Calculated properties

Crystal; Theory; Work function [eV]
XA-type Fe2CoSi(1 1 0) surface; r²SCAN; 4.78